DFT results

Crystal & Space group & Method & Result \\
\hline
ZrNiZnAl & P-6m2 & DFT (PBEsol) & elastic stiffness coefficient c33 240.5 GPa; elastic stiffness coefficient c44 72.10 GPa; Poisson's ratio (Hill) 0.275; longitudinal acoustic velocity (polycrystalline average) 5.968 km/s; speed of sound (shear waves, polycrystal) 3.327 km/s; ΘD (elastic) 445.4 K \\
Hf₅Ti₂C₇ & R3m, #160 & B3LYP & elastic stiffness coefficient c33 207.7 GPa; elastic stiffness coefficient c44 59.17 GPa; Poisson's ratio (Hill) 0.350; longitudinal acoustic velocity (polycrystalline average) 5.256 km/s; speed of sound (shear waves, polycrystal) 2.523 km/s; ΘD (elastic) 339.9 K \\
InSc₂YN₄ & I4/mmm, #139 & DFT (PBEsol) & elastic stiffness coefficient c33 340.2 GPa; elastic stiffness coefficient c44 126.3 GPa; Poisson's ratio (Hill) 0.234; longitudinal acoustic velocity (polycrystalline average) 7.755 km/s; speed of sound (shear waves, polycrystal) 4.567 km/s; ΘD (elastic) 651.3 K \\
Ti₆N & P3̄1m, #162 & DFT (PBEsol) & elastic stiffness coefficient c33 249.3 GPa; elastic stiffness coefficient c44 63.17 GPa; Poisson's ratio (Hill) 0.289; longitudinal acoustic velocity (polycrystalline average) 6.972 km/s; speed of sound (shear waves, polycrystal) 3.796 km/s; ΘD (elastic) 511.7 K \\
calcium nitride (Ca₃N₂) & P6₃/mmc, #194 & DFT (PBEsol) & elastic stiffness coefficient c33 105.9 GPa; elastic stiffness coefficient c44 41.27 GPa; Poisson's ratio (Hill) 0.310; longitudinal acoustic velocity (polycrystalline average) 6.559 km/s; speed of sound (shear waves, polycrystal) 3.442 km/s; ΘD (elastic) 432.1 K \\
Al₃Ir₄Mo & P4/mmm, #123 & DFT (PBEsol) & elastic stiffness coefficient c33 357.5 GPa; elastic stiffness coefficient c44 110.4 GPa; Poisson's ratio (Hill) 0.314; longitudinal acoustic velocity (polycrystalline average) 5.364 km/s; speed of sound (shear waves, polycrystal) 2.795 km/s; ΘD (elastic) 386.8 K \\
La2PdAgGe2 & P-6m2 & DFT (PBEsol) & elastic stiffness coefficient c33 82.45 GPa; elastic stiffness coefficient c44 34.41 GPa; polarization-averaged intraband plasma energy 2.831 eV; unscreened plasma energy in the basal plane 3.293 eV; free-carrier plasma energy in the c direction 1.537 eV; product of resistivity and electron mean free path, averaged over directions 24.91 10⁻¹⁶ Ω m² \\
Rh₂RuCuHf₈ & I4/mmm, #139 & DFT (PBEsol) & elastic stiffness coefficient c33 209.8 GPa; elastic stiffness coefficient c44 81.07 GPa; Poisson's ratio (Hill) 0.311; longitudinal acoustic velocity (polycrystalline average) 4.221 km/s; speed of sound (shear waves, polycrystal) 2.209 km/s; ΘD (elastic) 280.1 K \\
MgZnC4N4S4 & I-4 & DFT (PBEsol) & elastic stiffness coefficient c33 2.27 GPa; elastic stiffness coefficient c44 2.65 GPa; Poisson's ratio (Hill) 0.257; longitudinal acoustic velocity (polycrystalline average) 1.969 km/s; speed of sound (shear waves, polycrystal) 1.126 km/s; ΘD (elastic) 132.9 K \\
Sr2Ni3 & P-3m1 & DFT (PBEsol) & elastic stiffness coefficient c33 50.18 GPa; elastic stiffness coefficient c44 5.30 GPa; Poisson's ratio (Hill) 0.295 \\
strontium disulfide (SrS₂) & I4/mcm, #140 & DFT (r2SCAN) & elastic stiffness coefficient c33 94.95 GPa; elastic stiffness coefficient c44 28.10 GPa; Poisson's ratio (Hill) 0.252; longitudinal acoustic velocity (polycrystalline average) 5.211 km/s; speed of sound (shear waves, polycrystal) 3.000 km/s; ΘD (elastic) 343.6 K \\
GaScCu₂S₄ & I4̄, #82 & DFT (PBEsol) & elastic stiffness coefficient c33 111.7 GPa; elastic stiffness coefficient c44 23.60 GPa; Poisson's ratio (Hill) 0.389; longitudinal acoustic velocity (polycrystalline average) 5.256 km/s; speed of sound (shear waves, polycrystal) 2.239 km/s; ΘD (elastic) 281.1 K \\
Cs2RbTlCl4 & I4/mmm & DFT (PBEsol) & elastic stiffness coefficient c33 37.40 GPa; elastic stiffness coefficient c44 4.01 GPa; maximum zone-centre vibrational frequency of the computational cell 137.4 cm⁻¹; Poisson's ratio (Hill) 0.311; longitudinal acoustic velocity (polycrystalline average) 2.605 km/s; speed of sound (shear waves, polycrystal) 1.363 km/s \\
MoPd3 & P63/mmc & DFT (PBEsol) & elastic stiffness coefficient c33 417.7 GPa; elastic stiffness coefficient c44 73.22 GPa; Poisson's ratio (Hill) 0.325; longitudinal acoustic velocity (polycrystalline average) 5.549 km/s; speed of sound (shear waves, polycrystal) 2.825 km/s; ΘD (elastic) 385.9 K \\
ThNa₂Cl₆ & P3̄1m, #162 & vdW-DF2 & elastic stiffness coefficient c33 19.74 GPa; elastic stiffness coefficient c44 4.25 GPa; maximum zone-centre vibrational frequency of the computational cell 273.9 cm⁻¹; Poisson's ratio (Hill) 0.292 \\
YMg₂As₂ & P3̄m1, #164 & DFT (PBEsol) & elastic stiffness coefficient c33 109.8 GPa; elastic stiffness coefficient c44 53.95 GPa; Poisson's ratio (Hill) 0.263; longitudinal acoustic velocity (polycrystalline average) 5.261 km/s; speed of sound (shear waves, polycrystal) 2.981 km/s; ΘD (elastic) 353.0 K \\